Simulation summary

With r2SCAN meta-GGA, we obtain for V₄InGeC₂ [P6̄m2] a D_calc of 6.91 g/cm³, a formation energy with respect to competing phases of 18 meV atom⁻¹, a cohesive energy per atom of 5.51 eV atom⁻¹ and a DOS at the Fermi level of 0.52 per eV per atom.
With r2SCAN+U, we obtain for Ni2FeTaO6 [R3] a D_calc of 7.14 g/cm³ and a formation energy with respect to competing phases of 31 meV atom⁻¹.
With r2SCAN meta-GGA, we obtain for KAg₂PbTe₄ [I4mm] a magnetic moment of 0.00 μB per atom.
With r2SCAN meta-GGA, we obtain for Na₂FeCuAs₂ [P4̄m2] a shear modulus of 30 GPa and a tensile modulus of 74 GPa.